| compound | space group | system | method | remark | result |
|---|---|---|---|---|---|
| NiZrO<sub>3</sub> | No. 148 | (10-10) plane strained biaxially by +1% | DFT-PBEsol | without LO-TO splitting | ω<sub>max</sub>(Γ) 633 cm⁻¹ |
| Fe<sub>2</sub>Pd | No. 65 | - | HISS | - | theoretical band gap 0.00 eV |
| TiSnS<sub>4</sub> | No. 156 | (0001) plane strained biaxially by -3% | HISS | - | theoretical minimum direct band gap 1.682 eV |
| MnAlPb | I4mm | - | DFT (LDA) | doubtful: it relaxed to a cell whose proportions differ from the given one's by over 8% | lowest q = 0 optical phonon frequency ν<sub>opt</sub> (minus sign if imaginary) 59.26 cm⁻¹ |
| CdGa<sub>2</sub>O<sub>4</sub> | No. 74 | - | GFN1-xTB (tight binding) | - | atomic volume 11.9 A^3/atom |
| SrLa<sub>2</sub>S<sub>2</sub>F<sub>4</sub> | No. 139 | - | HISS | - | atomic volume 18.0 A^3/atom |
| SbGa<sub>4</sub>As<sub>5</sub> | No. 160 | - | hybrid DFT (HSE06) | - | theoretical band gap 0.00 eV |
| TiHfSb | No. 107 | - | DFT-PBEsol | - | ρ(300 K) 47.0 μΩ-cm |